Simulation summary

| Compound | Symmetry | Case | Method | Remark | Ordinary weak-field Hall coefficient at 295 K (negative if electron-like) [×10⁻¹⁰ m³/C] |
|---|---|---|---|---|---|
| La2C3 | I-43d | r2SCAN structure | r²SCAN + SOC + Boltzmann transport with a constant relaxation time | the same calculation in r2SCAN missed its lab check on Hall coefficients for a constant mean free path | -7.59 |